At the LDA level, Ba3SrTe4 (space group Pm-3m) (+1% uniaxial strain along [110]) shows a direction-averaged hole mass mh (harmonic mean) of 0.321 m0, an E_strain of 0.487 meV atom⁻¹ and a uniaxial stress (tension positive) of 0.397 GPa.

According to PBE, Y3TaO7 (space group Cmcm) (-2% biaxial strain in the (001) plane) has a direction-averaged hole mass mh (harmonic mean) of 1.764 m0, an E_strain of 10.07 meV atom⁻¹ and an average in-plane stress (tensile positive) of -5.896 GPa.

According to r²SCAN, Cd5HgS6 (space group Cm) has a direction-averaged hole mass mh (harmonic mean) of 0.301 m0.

At the PBE+rVV10L level, TiMn3O6 (space group R3) shows a direction-averaged hole mass mh (harmonic mean) of 1.110 m0 and a maximum site-projected spin moment of 4.119 μ_B.